Simulation summary

TcC4H6S4 (space group C2/m) | r2SCAN+rVV10 shifted to the HSE06 gap | nb(589 nm) 2.01 | refractive index at 589 nm in a direction 25° from the a axis 2.44 | n at 589 nm along the indicatrix axis 61° from the crystallographic c axis 3.12
Ag2 Ge1 S2 Te1 (space group Imm2) | r2SCAN+rVV10 | mean atomic volume 24.8 Å³ per atom
La1 Li2 Pu1 Se4 (space group P2/m) | r2SCAN+rVV10 | electron band mass 14.00 m_0
Na3 P4 (space group R-3c) | r²SCAN | energy offset between the first and second valence bands 0.03 eV
Pd1 Ti5 Zn6 (space group Immm) | r²SCAN | product of resistivity and electron mean free path along the least favourable axis 38.2 ×10⁻¹⁶ Ω m² | spin polarization of the current -10 %
C10H20CdN10O10 (space group P-1) | r2SCAN+rVV10 | elastic stiffness constant C24 0.6 GPa | elastic stiffness constant C25 -2.2 GPa | elastic stiffness constant C26 -7.0 GPa | elastic stiffness constant C34 -0.1 GPa | elastic stiffness constant C35 -1.0 GPa | elastic stiffness constant C36 -4.5 GPa
Cl6 K1 Na1 Nb1 (space group P-31c) | r2SCAN+rVV10 | magnetization M 0.11 μB/atom
S8 Sc1 Sr3 Y3 (space group R-3m) | r²SCAN | closest Sc–S contact distance 2.66 Å | closest Y–S contact distance 2.76 Å | closest Sr–S contact distance 2.94 Å